Calculated properties

Within HSE06+D3, HfSHBr [R3m] is found to have a calculated E$_{gap}$ of 3.12 eV.